Computed values

When HfNb5N6 (P-6m2) is calculated with PBEsol, the cell volume per atom is 11 Å³/atom.